When BaAu4Al8Si (I4/mmm) is calculated with r2SCAN, the density of states at the Fermi energy is 0.24 per eV per atom.